Computed values

We ran r2SCAN-D4/SMD//B3LYP-D4 on Si–O bond cleavage in water of the SiON model cluster Si(NH2)3–OSiH3 by HF with added H3PO4 (extra explicit H2O: 3, etchant: 1 mol/L, preassociated, mechanism: associative) (remark: this method missed its lab check; in ωB97M-V/SMD it lies below a neighboring minimum, so is no barrier from that side) and found that its G(TS3, H transfer) − G(isolated reactants) at 25 °C is -75.5 kJ/mol.